First-principles data

Ti2FeRh5B2 (P4/mbm, No. 127), neutral missing rhodium atom (4-fold site), 40-site supercell by HSE06 hybrid DFT (remark: doubtful) → spin polarisation near the Fermi level 3.36 %, net spin moment of the cell 18.84 μB
ordered CdSe0.6Te0.4(010) surface (R3m, No. 160), 4.4 Å thick film by SOGGA → ionization potential 5.56 eV